crystal  symmetry  case  functional  Si-O-Si angle [°]
4H-carborundum  -  nitrogen–oxygen defect pair (N<sub>C</sub>–O<sub>C</sub>), 4H polytype, charge -1, C1 symmetry, atom: the defect's O, with 2 Si as neighbours  r²SCAN  136
zinc-blende SiGe  F-43m  Sb on Si's site next to interstitial O, an ordered alloy, charge -1, Cs symmetry, atom: the defect's O, with 2 Si as neighbours  r²SCAN  121